Computed values

r2SCAN predicts that GaAuSe2 (No. 166) has a computed band-gap energy of 0.21 eV.